| crystal | symmetry | case | theory | electron effective mass m* [m₀] |
|---|---|---|---|---|
| PoBiBr | P3m1 | +3% uniaxial strain along [11-20], other dimensions held | rev-vdW-DF2 | 0.12 |